First-principles data

formula, system, method, remark, infrared intensity per cell for polarization perpendicular to the surface [km/mol]
Q³ α-cristobalite SiO2(101) surface (4.9 SiOH nm⁻²), "band of the O-H stretch of hydrogen-bonded OH bonded to Si (the lower in wavenumber of 2 such; one mode per cell) at the reacting site after the step O-H* + SiMe3(OEt) → O-SiMe2(OEt)* + CH4, 1.6 nm² cell", rev-vdW-DF2, not checked against measurements; the product may have lower forms, 190